Computed values

BaGa4 (space group No. 139) by DFT-PBEsol => N(E) within ~0.4 eV of EF 0.275 states/eV per atom
WB4 (space group No. 71) by PET-MAD-S 1.6 (machine-learned potential) => enthalpy of formation -0.19 eV atom⁻¹
CoIr (space group No. 187), 1 + 1 superlattice by WC (remark: not the ground state) => computed E_gap 0.00 eV
NaLiAl2S4 (space group No. 156), 2 + 2 superlattice by DFT-PBE => computed E_gap 0.00 eV